First-principles data

hydroxylated α-Al2O3(0001), with 15.3 bridging OH per nm², O atom (in a molecule with no bond to the surface; bonded to H and C; accepting 2 H bonds from O, donating an H bond to O) of intact adsorbed MeOH, coverage 0.73 per nm² / r²SCAN ΔSCF on r²SCAN+rVV10 geometries / O 1s binding energy (referenced to the vacuum level of the adsorbate-free surface, calibrated to one measured line) 536.86 eV / O 1s CLS relative to the substrate component 2.62 eV / initial-state contribution to the O 1s core-level shift relative to the substrate peak 1.56 eV / screening component of the substrate-referenced oxygen 1s binding-energy shift 1.06 eV
amorphous HfO2 with 6.7 OH per nm², O atom (bonded to Mo, and to Hf of the surface) of intact adsorbed MoO2Cl2, coverage 0.84 per nm² / r²SCAN ΔSCF on r²SCAN+rVV10 geometries (remark: its lab check passed, but had no case like this; one small patch, and a learned potential made the glass) / O 1s binding energy (referenced to the vacuum level of the adsorbate-free surface, calibrated to one measured line) 535.55 eV / O 1s CLS relative to the substrate component 1.20 eV / initial-state contribution to the O 1s core-level shift relative to the substrate peak 1.46 eV / screening component of the substrate-referenced oxygen 1s binding-energy shift -0.26 eV
α-cristobalite SiO2(101) with 4.9 single silanols per nm², surface O atom (bonded to Si, and to Si of the adsorbate; 0.4 Å below the adsorbate-free surface's top heavy atom) beside the adsorbed product of the step O-H* + Si(nPr)(OMe)3 → O-Si(nPr)(OMe)2* + MeOH, coverage 0.61 per nm² / r²SCAN ΔSCF on r²SCAN+rVV10 geometries (remark: its lab check passed, but had no case like this; the product may have lower forms) / O 1s binding energy (referenced to the vacuum level of the adsorbate-free surface, calibrated to one measured line) 537.98 eV / O 1s CLS relative to the substrate component 0.01 eV / initial-state contribution to the O 1s core-level shift relative to the substrate peak 0.08 eV / screening component of the substrate-referenced oxygen 1s binding-energy shift -0.07 eV